Computed values

| crystal | symmetry | system | method | remark | result |
|---|---|---|---|---|---|
| 180° domain wall on the (21-30) plane in wurtzite Zn0.500Mg0.500O | - | IDB* wall with one kink per 2.5 unit cells, moving by kink propagation, one random alloy configuration with 216 sites | r²SCAN on r²SCAN+rVV10 geometries | not checked against measurements | wall energy 166 mJ/m² |
| gas-phase reaction SiH3(NMe2) + HF → SiH3F + HNMe2 | - | - | transition-state theory on CCSD(T)//PBE0-D3(BJ) | not checked against measurements; the barrier from the reactants' complex may be much higher | log10 of the rate per molecule in s⁻¹ under 100 Pa of the co-reactant (200 °C) 0.7; log10 of the rate per molecule in s⁻¹ under 100 Pa of the co-reactant (300 °C) 0.9; log10 of the rate per molecule in s⁻¹ under 100 Pa of the co-reactant (400 °C) 1.1 |
| polar orthorhombic (Pca21) HfO2 with Pb on 6.25% of the cation sites and compensating vacancies on 3.12% of the O sites | - | stress-free, one quasi-random Hf30Pb2O62 cell, uniform polarization reversal through the tetragonal structure | r²SCAN+rVV10 | not checked against measurements; the tetragonal structure is distorted | switching barrier 97.1 meV per formula unit; energy of the reversed state relative to the start, with the dopants left in place 89.2 meV per formula unit; spontaneous polarization (half the charge switched along c) 43.0 μC/cm² |
| orthorhombic TiSi2 | Fddd | interstitial P atom, another low site, P takes a site of Si and pushes that atom out, P next to 3 Si and 4 Ti, host Si displaced off the lattice sites, 0.44 Å from the nearest ideal Si site | r²SCAN | not checked against measurements; a lower, broken-up form of the interstitial isn't counted | relative energy (above r2SCAN's most stable site, which has P next to 4 Si and 4 Ti, host Si displaced off the lattice sites; without zero-point energy) 0.04 eV |
| gaseous CF3OO⁺ | - | triplet, in loosely held pieces, cation of: trifluoromethylperoxyl radical | PBE0-D3(BJ)//ωB97X-D3(BJ) | the singlet is spin-contaminated, so the true gap is probably about twice this | electronic energy of the singlet relative to the triplet 0.42 eV |
| amorphous SiO2 with 4.1 OH/nm² | - | reaction OH* + EtSH → SEt* + H2O (surface group's replacement), 1.45 nm² supercell | transition-state theory on HSE06-D3(BJ)//r²SCAN+rVV10 | not checked against measurements; one patch of a glass that a learned potential made | log10 of the rate of crossing the barrier in s⁻¹ (from the gas at 1 Torr, per free site, 100 °C) -14.3; log10 of the rate of crossing the barrier in s⁻¹ (from the gas at 1 Torr, per free site, 200 °C) -11.2; log10 of the rate of crossing the barrier in s⁻¹ (from the gas at 1 Torr, per free site, 300 °C) -9.2; log10 of the rate of crossing the barrier in s⁻¹ (from the gas at 1 Torr, per free site, 400 °C) -7.8; log10 of the rate constant of crossing the barrier in s⁻¹ (from the adsorbed state, 100 °C) -13.5; log10 of the rate constant of crossing the barrier in s⁻¹ (from the adsorbed state, 200 °C) -8.2 |
| TaN, amorphous phase | - | nonmagnetic calculation | r²SCAN | not checked against measurements; a learned potential made the glass | density 13.41 g/cm³; density of states at the Fermi level 0.26 states/(eV atom) |
| a-InGaZnO (In:Ga:Zn = 3:2:1) | - | O atom (bonded to 3 In and 1 Ga; 3.03 Å from the defect) at interstitial H (charge +1; as a hydroxyl; nearest metals In at 2.6 Å, Ga at 2.6 Å, In at 2.8 Å, In at 3.1 Å and In at 3.1 Å) | r²SCAN | such values missed their lab check; a learned potential made the glass; includes a lasting rearrangement of the glass | quadrupole coupling C_Q of ¹⁷O -2.81 MHz; field-gradient asymmetry η 0.72 |
| CO adsorbed on the NiSi (010) facet terminated by nickel and silicon (b axis shortest, c axis longest) | - | - | detailed balance with unit sticking on r²SCAN+rVV10//rev-vdW-DF2 | the same calculation in rev-vdW-DF2 missed its lab check on binding energies | log10 of the desorption rate constant in s⁻¹ (200 °C) 1.9; log10 of the desorption rate constant in s⁻¹ (300 °C) 4.3; log10 of the desorption rate constant in s⁻¹ (400 °C) 5.9 |
| a-InGaZnO (In:Ga:Zn = 2:1:2) | - | O atom (bonded to 3 In; 1.67 Å from the defect) at interstitial H (charge -1; as a hydroxyl; nearest metals In at 2.6 Å, Zn at 2.7 Å, In at 2.7 Å, In at 2.7 Å and In at 2.8 Å) | r²SCAN | not checked against measurements; a learned potential made the glass; it may ionize in a larger cell; metals trap two of the electrons, and in HSE06 such forms are almost never as stable as charge +1; includes a lasting rearrangement of the glass; without the cell's charged background, about 0.2 eV higher per unit of positive charge; with the core hole its sign may differ | initial-state O 1s binding-energy shift (relative to its element's mean in the defect-free film) 0.35 eV; initial-state O 1s binding-energy shift (relative to the same atom without the defect) 0.25 eV |
| Hf0.5Zr0.5O2 in the tetragonal P42/nmc phase with 6.25% titanium substitution on the cation sublattice | - | polar-phase (111) in-plane lattice, ε∥ = +1%, this phase in its lowest-energy epitaxial orientation, single quasirandom Hf15Zr15Ti2O64 supercell | LDA | not checked against measurements | mean optical permittivity 5.45 |
| a-InGaZnO4 (cooling rate 3 K/ps) | - | Ga atom (bonded to 4 O at 1.84 to 1.98 Å), defect-free, melt-quenched sample 7 | r²SCAN | such values missed their lab check; a learned potential made the glass | quadrupole coupling C_Q of ⁷¹Ga 15.3 MHz; field-gradient asymmetry η 0.76 |